Calculated properties

Formula & Symmetry & System & Functional & Remark & Result \\
\hline
In4SOTe4 & Imm2 & - & BEEF-vdW & doubtful & hole conductivity effective mass (directional harmonic mean) 0.246 m_0 \\
tetragonal KYF$_4$ (potassium yttrium tetrafluoride) & P4/mmm & - & PET-MAD-S 1.6 (machine-learned potential) & - & enthalpy of formation -4.04 eV per atom \\
orthorhombic Zr$_3$HfCN$_3$ & Amm2 & - & PBEsol & - & enthalpy of formation -1.71 eV per atom \\
tetragonal LaZr$_2$NbO$_8$ & I$\bar{4}$ & - & r2SCAN & - & computed E$_g$ (direct) 4.117 eV \\
tetragonal Sc$_3$Ni$_2$Zn & P4/mmm & under biaxial strain of -2.4% in the (100) plane & PBEsol & - & lowest q = 0 optical phonon frequency ν$_{opt}$ (minus sign if imaginary) 91.88 cm⁻¹ \\
AlGa3P3As & Pm & - & PBEsol & - & average volume per atom 20.8 Å³/atom \\
InAl5P3Sb3 & P3m1 & - & MACE-MPA-0 (machine-learned potential) & - & enthalpy of formation -0.26 eV per atom \\
MgSc2CSb & P4/mmm & - & SevenNet-0 (machine-learned potential) & without LO-TO splitting & top zone-centre optical mode 421 cm⁻¹ \\
CrB-type nickel monoboride & - & +6.75% shear deformation between [100] and [010] & MACE-MPA-0 (machine-learned potential) & without LO-TO splitting & top zone-centre optical mode 696 cm⁻¹ \\
Sr3CaLi2 & P4/mmm & on the lattice of Sr3CaZn2 & WC & - & density of states N(E) averaged over approximately E$_F$ ± 0.2 eV 1.003 states/eV per atom \\
monoclinic Ag$_2$HgSnS$_3$Se & Cm & - & PBE0-1/3 & - & computed E$_g$ (direct) 1.998 eV \\
CuGeBi & F-43m & - & LDA & - & average volume per atom 20.8 Å³/atom \\